| compound | case | theory | remark | result |
|---|---|---|---|---|
| hydroxylated m-HfO2(001) surface with 7.6 nm⁻² of bridging OH | reaction O-H* + O-GaMe2* → (O)2GaMe* + CH4 (later ligand exchange; following O-H* + GaMe3 → O-GaMe2* + CH4; the grafted Ga is bonded to two O of the surface), 1.06 nm² supercell | r2SCAN+rVV10 | may be largely strain | computed thin-slab band gap with surface states for the product surface after any gaseous product has desorbed 4.56 eV |
| ZnO | complex formed by a vacant O site and a Cu-on-Zn substitution (Va_O–Cu_Zn), spin magnetic moments of 1 and 0 μB in charge states 0 and -1, respectively | r²SCAN | one charge is never the lowest (negative U); such barriers missed their lab check, and real ones can be far lower | classical electron capture barrier at charge 0 from the configuration coordinate diagram 0.02 eV; Eb (Marcus), electron capture, q = 0 0.02 eV; Eb (Marcus), hole capture, q = -1 0.01 eV |
| TiSi2O6 (amorphous) | one Kr atom | PBE0-D3(BJ) on r2SCAN+rVV10 geometries | not checked against measurements; a learned potential made the glass; in some cells counted from a lower form of the glass | median percolation barrier for diffusion through 5 glass cells, each measured from its deepest site 2.20 eV |
| freestanding (211)-oriented antipolar Pbca Hf0.5Zr0.5O2 thin film with a thickness of 5 cation layers | clean film at a biaxial strain of +1.5%, Hf planes alternating with Zr planes, indexed to a 10.0 × 5.2 × 5.1 Å bulk cell | r2SCAN+rVV10 | not checked against measurements | in-plane normal stress of the equally strained bulk along the 7.39 Å lattice vector (positive in tension) 5.78 GPa; in-plane σ_bulk perpendicular to the 7.39 Å cell edge at the same strain (σ > 0 in tension) 5.99 GPa; magnitude of the in-plane shear stress along the 7.39 Å cell edge in the bulk crystal at the same strain 0.52 GPa |